| crystal | space group | system | functional | remark | result |
|---|---|---|---|---|---|
| CoV6Se2 | P-62m | same cell size and shape as Ti6CoSe2 | GGA-PBEsol | doubtful: two programs disagree under PBEsol | maximum spin magnetic moment on a single atom 0.261 μB |
| ordered MgTe0.25Se0.75 | P6_3mc | - | GGA-PBEsol | - | mean high-frequency relative permittivity 5.005; isotropic average of the lattice thermal conductivity tensor at 300 K 6.753 W/mK; lattice contribution to the thermal conductivity normal to the c axis at 300 K 6.362 W/mK; κL along the c axis at 300 K 7.533 W/mK; isotopically pure lattice thermal conductivity κ_pure at 300 K, averaged over x, y and z 7.018 W/mK; static refractive index n(0) averaged over directions 2.237 |